Computed values

- strontium nickel carbide (SrNiC₂) in Amm2, (100) surface, top layer half a layer of Sr, then NiC₂: r²SCAN surface energy γ 1.2 J m-2
- scheelite-type CaMoO₄ in I4₁/a, (001) surface, top layer 2 O, then CaMo, from the bulk band edges: HSE06 E_vac − E_CBM 3.7 eV
- monazite-type SrSeO₄, Sr-site Y (Y_Sr): r²SCAN with HSE06 band edges transition level (+/−) above E_v 4.31 eV, transition level (+/−) below E_c 1.65 eV
- Ni-Ti-Al compound Ni₂TiAl in Fm-3m, (111) surface, top layer Ni, then Al: r²SCAN E_vac − E_F 4.0 eV
- barium hafnium oxide (Ba₃Hf₂O₇) in I4/mmm, O-site F (F_O), at (0, 0, 0.31), Wyckoff 4e, for the growth condition that minimizes the defect's E_f: r²SCAN with HSE06 band edges energy of defect formation with the Fermi level at the gap centre -1.00 eV
- wurtzite AlN in P6₃mc, N-site S next to N-site O (S_N–O_N): HSE06 (remark: at or just beyond a band edge in HSE06) acceptor level (0/−) above E_v 5.76 eV, acceptor level (0/−) below E_c -0.16 eV
- orthorhombic Sr₂ScGaO₅, O-site N (N_O), on the 4b lattice site at 0.25, 0.66, 0.34: r²SCAN with HSE06 band edges emission bandwidth at 300 K for electron capture by a center of charge 0 0.63 eV
- Sc₀.₆₂₅Y₀.₃₇₅VO₄ in I4₁/amd, random substitutional alloy: r²SCAN average Sc–O nearest-neighbor distance 2.26 Å, average Y–O nearest-neighbor distance 2.35 Å
- rutile MgF₂ in P4₂/mnm, Mg-site Zn (Zn_Mg), at the allowed chemical potentials that minimize its formation energy: r²SCAN with HSE06 band edges (remark: further charges may be stable) energy of defect formation with the Fermi level at the gap centre 0.14 eV
- bismuth magnesium oxide (Bi₂MgO₄) in C2/m, O self-interstitial (Oᵢ): r²SCAN with HSE06 band edges zero-phonon energy for electron capture at a centre of charge -1 1.82 eV, structural relaxation energy after a defect of charge -1 captures an electron 0.87 eV, mean phonon energy of the q → q − 1 electron-capture transition with q = -1 38 meV, lower limit of the Huang-Rhys parameter for electron capture at q = -1 23.1, classical barrier for nonradiative electron capture in the -1 charge state 0.25 eV, peak photon energy emitted if electron capture by the -1 charge state is radiative 0.94 eV
- Cu₂CdSiSeS₃ in Cm, (001) surface, top layer half a layer of Cu, then SeS, from the bulk band edges: HSE06 E_vac − E_CBM 3.3 eV
- TmFe2O4 in R-3m, (10-14) surface, ending in O over FeO: r²SCAN E_vac − E_F 4.6 eV
- barium indium oxide (Ba₈In₈O₁₉) in Cm, O-site C (C_O), on the 4b lattice site at 0.28, 0.39, 0.22: HSE06 transition level (4+/3+) above E_v 0.32 eV, transition level (4+/3+) below E_c 2.19 eV, triple donor level (3+/2+) above E_v 1.02 eV, triple donor level (3+/2+) below E_c 1.49 eV, double donor level (2+/+) above E_v 1.67 eV, double donor level (2+/+) below E_c 0.84 eV
- Nb₀.₇₅Mo₀.₂₅Pt in Pmma, random substitutional alloy: r²SCAN V/N 16 Å^3/atom
- Sc-Pt-Bi compound ScPtBi in F-43m, (100) surface, top layer half a layer of Pt, then ScBi: r²SCAN E_vac − E_F 3.9 eV
- strontium palladium oxide (Sr₆Pd₅O₁₅) in C2, interstitial H (Hᵢ), assuming phase equilibrium with the bulk decomposition products: r²SCAN with HSE06 band edges energy of defect formation with the Fermi level at the gap centre 0.50 eV